Task: estimate the rev-vdW-DF2 result for a two-layer H-MoTe2 slab with parallel orientation and AbA-BcB stacking order (vertical pressure P_z = 2 GPa, site labels in bottom-up order, uppercase anions) (remark: not checked against measurements).
Answer: VB edge position relative to E_vac on the upper side -4.877 eV and conduction band minimum relative to the top vacuum level -4.099 eV

Q: What does HSE give for O-site N (N_O) in anatase TiO2 (charge +2, spin 1/2, about Cs symmetry, nucleus: O with 1 N at 1.37 Å and 2 Ti at 1.96 to 2.09 Å, 1.37 Å from the atom with the most spin) (remark: this charge is never the stable one)?
A: The smallest-magnitude principal value of the ¹⁷O hyperfine tensor is 14.8 MHz, the ¹⁷O HFC principal value A_ii (second largest in magnitude) is 20.0 MHz, the ¹⁷O A-tensor eigenvalue of largest magnitude is -126 MHz and the core-polarization contribution to the ¹⁷O isotropic hyperfine coupling constant is 39.8 MHz.

Task: estimate the rev-vdW-DF2 result for Si$_2$Cl$_6$(ads) → SiCl$_2$SiCl$_3$(ads) + Cl(ads) on NiSi(111) with mixed Ni/Si termination (remark: this method missed its lab check).
Answer: E_a from the adsorbed reactant 0.41 eV and energy of the activated complex relative to the reactant in the gas phase -0.13 eV

Q: What does r²SCAN on r²SCAN+rVV10 geometries give for an F atom (bonded to C of the surface) of reacted ClF3 (split into ClF (with no bond to the surface), CH3F (with CH3 from the slab, with no bond to the surface) and F (on Si)) on amorphous SiO2 with 4.1 Si-CH3 groups/nm² (adsorption density 0.69 nm⁻²) (remark: one small patch, and a learned potential made the glass; other products may be lower)?
A: The net Bader charge of the fluorine atom in the ground state is -0.68 e, the final-state Bader charge of F, including the core-hole charge is 0.06 e and the ΔN_Bader of the adsorbate (core-hole state minus ground state, overestimates charge transfer) is 0.25.

Task: estimate the scalar-relativistic r²SCAN result for a single gas-phase pair of neutral Ca and Ti atoms (energetically most favorable electronic state identified).
Answer: energy of the next electron configuration found above the lowest at 1.1 Å separation 0.90 eV, energy of the next electron configuration found above the lowest at 1.2 Å separation 0.61 eV, energy of the next electron configuration found above the lowest at 1.3 Å separation 0.47 eV, energy of the next electron configuration found above the lowest at 1.4 Å separation 0.40 eV, energy of the next electron configuration found above the lowest at 1.5 Å separation 0.33 eV and energy of the next electron configuration found above the lowest at 1.6 Å separation 0.09 eV

Q: What does HSE06-D3//r²SCAN+rVV10 give for trimethylaluminum on Ge(100)(2×1) with each dimer atom capped by one Cl (molecular adsorption, coverage 0.78 nm⁻²) (remark: not checked against measurements; counts from the monomer, though the vapour can be largely dimers; at best metastable, as a reacted form is lower in r2SCAN+rVV10)?
A: The adsorbate binding energy E_b (more negative = stronger binding) is -0.44 eV.

Task: estimate the HSE06 on r²SCAN geometries result for an O atom (bonded to 1 Ga and 2 Zn at 1.86 to 2.06 Å) in amorphous InGaZnO4 (defect-free, quenched sample 4) (remark: such values missed their lab check; a learned potential made the glass).
Answer: ¹⁷O C_Q 3.43 MHz

Task: estimate the r²SCAN+rVV10 result for Sb-substituted wurtzite AlN (16.7% cation-site substitution) (zero pressure, one Al40Sb8N48 SQS) (remark: the same calculation in HSE06 missed its lab check).
Answer: calculated energy gap (counting any defect levels) 0.72 eV

Task: estimate the HSE06 on r²SCAN+rVV10 geometries result for layered hexagonal Al0.83Sc0.17N alloyed with Ga (50% of the cation sublattice), flat layers imposed (zero pressure, one Ga24Al16Sc8N48 SQS) (remark: not checked against measurements).
Answer: valence-band maximum relative to that of the wurtzite phase, aligned at the anions 0.97 eV and conduction band minimum relative to that of the wurtzite phase, anion-aligned 0.07 eV

Task: estimate the harmonic transition-state theory on RPBE//rev-vdW-DF2 result for splitting of chemisorbed SiFI3 into adsorbed SiFI2 and an iodine adatom on Si-terminated NbSi2(10-12) (remark: the reactant is unbound in this method, so this means little).
Answer: log10(k_1/s⁻¹), forward step, T = 200 °C 12.9, log10(k_1/s⁻¹), forward step, T = 300 °C 12.9 and log10(k_1/s⁻¹), forward step, T = 400 °C 12.9

Task: estimate the r²SCAN-D4//ωB97X-D3(BJ) result for the gas-phase ion-pair formation e⁻ + HfCl2(OEt) → HfCl2⁻ + OEt⁺ (rearranged) + e⁻ (remark: not checked against measurements).
Answer: thermochemical onset at 0 K 10.51 eV

Task: estimate the HSE06 on r²SCAN+rVV10 geometries result for free-standing wz-ZnO(10-10) (bulk space group P6_3mc, thickness of 4 cation layers) (clean slab) (remark: this method missed its lab check; the k-mesh can miss a band edge).
Answer: average bulk-referenced IP of the two surfaces 7.12 eV

Task: estimate the LDA result for the 8-formula-unit anatase TiO2 cell containing 1 Sc_Ti and 1 Cl_O (most stable arrangement identified, cell fully relaxed at 0 GPa) (remark: the same calculation in r2SCAN+rVV10 missed its lab check; these methods wrongly put other TiO2 phases below rutile).
Answer: total energy with respect to the rutile phase 42.4 meV per formula unit

Q: What does B3LYP-D4/C-PCM with 12 explicit outer waters give for [WO3(C6H4O2)(H2O)]²⁻ dissolved in water (octahedral, singlet, ligand bound by 2 phenolic O; ligand, in any protonation state: catecholate)?
A: The mean bond length from W to the ligand's phenolic O is 2.110 Å, the d_avg(W=O) is 1.790 angstrom, the mean tungsten–oxygen distance for inner-sphere water ligands is 2.339 angstrom, the number of hydrogen bonds donated to outer-sphere water molecules is 2 and the number of hydrogen bonds accepted from outer-sphere water molecules is 8.

Task: estimate the r²SCAN+rVV10 result for wurtzite Zn0.67Mg0.33O with Sn on 4.17% of the cation sites and compensating vacancies on 4.17% of the cation sites (stress-free, one quasi-random Zn28Mg16Sn2O48 cell) (remark: not checked against measurements).
Answer: static relative permittivity ε_r normal to c at constant strain 7.25 and low-frequency dielectric constant for E ∥ c, clamped cell 11.23

Task: estimate the r²SCAN+rVV10//rev-vdW-DF2 result for adsorbed CF3CO on Ru(0001) (remark: the same calculation in rev-vdW-DF2 missed its lab check).
Answer: formation energy relative to H2O(g), CH4(g), HF(g) and H2(g) 3.62 eV

Task: estimate the PBE0-D3(BJ)//ωB97X-D3(BJ) result for the reaction AlFI(g) → AlI(g) + F(g) (remark: not checked against measurements).
Answer: ΔE_diss(0 K) 4.67 eV

Q: What does r²SCAN give for an O atom (bonded to 1 In and 2 Ga; 2.03 Å from the defect) at interstitial H (charge -1; as a hydroxyl; nearest metals Zn at 2.6 Å, In at 2.6 Å, In at 2.7 Å, Ga at 2.8 Å and Ga at 3.1 Å) in non-crystalline In–Ga–Zn oxide with [In]:[Ga]:[Zn] = 4:2:3 (remark: such values missed their lab check; a learned potential made the glass; it may ionize in a larger cell; metals trap two of the electrons, and in HSE06 such forms are almost never as stable as charge +1)?
A: The ¹⁷O C_Q is -4.41 MHz and the quadrupole asymmetry parameter η is 0.75.

Q: What does HSE06-D3(BJ)//r²SCAN+rVV10 give for the reaction Ga(hfac)2* + F* → Ga vacancy + GaF(hfac)2(g) at a top Ga atom (originally bonded to 3 F and 2 O) on fluorinated β-phase Ga2O3(010) with 11.6 F per square nanometre (1.37 nm² surface cell) (remark: not checked against measurements; a state may be metastable; the surface is metastable, as it has a lower form)?
A: The E_des(etch product) is 3.38 eV.

Q: What does transition-state theory on rev-vdW-DF2//r²SCAN+rVV10 give for the reaction O-H* + Ti(OiPr)4 → O-Ti(OiPr)3* + iPrOH (first ligand exchange) on OH-covered a-HfO2 with 6.7 OH nm⁻² (1.19 nm² surface cell) (remark: r2SCAN+rVV10 missed its lab check on barriers; crowded by its periodic images; one patch of a glass that a learned potential made; the products lie above the transition state)?
A: The log10 k_ads→TS (k in s⁻¹) at 100 °C is 8.3, the log10 k_ads→TS (k in s⁻¹) at 200 °C is 9.1, the log10 k_ads→TS (k in s⁻¹) at 300 °C is 9.6 and the log10 k_ads→TS (k in s⁻¹) at 400 °C is 10.0.

Q: What does r²SCAN ΔSCF on r²SCAN+rVV10 geometries give for a C atom (in C2H5N; bonded to 2 H and N, and to 3 Mo of the surface) of the adsorbed product of the step NMe2* → MeN=CH2* + H* (earlier: NMe2 is adsorbed alone) on adsorbate-free Mo (110) facet (adsorption density 0.89 nm⁻²) (remark: not checked against measurements; the product may have lower forms)?
A: The core-level C 1s binding-energy shift (relative to C bonded to 3 H and N in gaseous HNMe2, after adding the adsorbate-free surface's work function) is -1.87 eV, the initial-state part of the C 1s shift (relative to C bonded to 3 H and N in gaseous HNMe2, after adding the adsorbate-free surface's work function) is 2.02 eV and the final-state (screening) part of the C 1s shift (relative to C bonded to 3 H and N in gaseous HNMe2, after adding the adsorbate-free surface's work function) is -3.89 eV.

Task: estimate the RPBE//r²SCAN+rVV10 result for GaN(0001) (initially 0.75 ML OH + 0.25 ML H2O filling the Ga top sites) with 2.9 Cl atoms per nm² in place of OH (1.05 nm² surface cell) (remark: the polar slab has an unscreened field; the starting surface has a lower form).
Answer: shift of the vacuum level from the unmodified surface, relative to the potential deep in the slab 0.41 eV

Task: estimate the r²SCAN+rVV10 result for the reaction Si-O + HF → Si-F + H-O of one molecule with one Si-O bond in phosphosilicate glass (PSG) with P:Si = 1:8 (Si32P4O74 model) (one typical bond, r = 1.61 Å, θ(Si–O–Si) = 162°, nearest neighbors of attacked Si: 4 O, of leaving O: 2 Si) (remark: the glass is a bond-switching model).
Answer: zero-point correction ΔE_ZPE for the intact molecule adjacent to the bond before reaction (vs. isolated molecule and pristine glass) 0.07 eV and ZPE(products) − ZPE(free reactant molecule) − ZPE(empty glass) 0.11 eV

Q: What does PBE0-D3(BJ) on r²SCAN+rVV10 geometries give for one triplet O2 molecule in carbon-doped oxide (SiCOH) with one CH3 per Si (amorphous Si22C22O33H66 model) (single-cell bottleneck, center-to-nearest-atom distance 1.5 Å in the pristine glass, closest approach 2.47 Å between O and H) (remark: not checked against measurements; the glass is a bond-switching model; the search can miss sites where the gas takes an electron or reacts; the gas only turns or shifts at the saddle; the top is approximate, as no saddle converged)?
A: The energy barrier for permeation from the gas phase to the highest saddle point on the most favourable path through the glass is 0.15 eV and the migration barrier from the lowest-energy site to the highest saddle point on the most favorable path through the glass is 0.31 eV.